First-principles data

At the RPA@r²SCAN level, monoclinic Ba<sub>3</sub>SrS<sub>2</sub>H<sub>4</sub> (Cm, #8) shows a mixing enthalpy with respect to P-3m1 Ba<sub>2</sub>SH<sub>2</sub> and P-3m1 Sr<sub>2</sub>SH<sub>2</sub> of 10.98 meV/atom.